{"compound": "amorphous In-Ga-Zn oxide (In:Ga:Zn = 2:1:3)", "system": "O atom (bonded to 2 In and 1 Zn; 1.54 Å from the defect) at interstitial H (charge +1; as a hydroxyl; nearest metals Zn at 2.4 Å, Zn at 2.4 Å, In at 2.7 Å, In at 2.8 Å and In at 2.8 Å)", "method": "HSE06 on r2SCAN geometries", "remark": "such values missed their lab check; a learned potential made the glass", "electric quadrupole coupling constant C_Q of the O-17 nucleus [MHz]": 4.40}